DFT results

## bare (110)-oriented tungsten surface, surface W atom (bonded to 10 W, and to O and N of the adsorbate; 0.1 Å above the adsorbate-free surface's top heavy atom) beside intact adsorbed NO, coverage = 0.88/nm2
r2SCAN ΔSCF on r2SCAN+rVV10 geometries results
remark: its lab check passed, but had no case like this; at best metastable, as a reacted form is lower
E_B(W 4f7/2) (E_F = 0, calibrated to one experimental line): 31.67 eV
W 4f7/2 core-level shift with respect to the substrate line: 0.28 eV
initial-state part of BE(W 4f7/2) − BE(substrate W 4f7/2): 0.37 eV
ΔBE_final(W 4f7/2) vs. substrate peak: -0.09 eV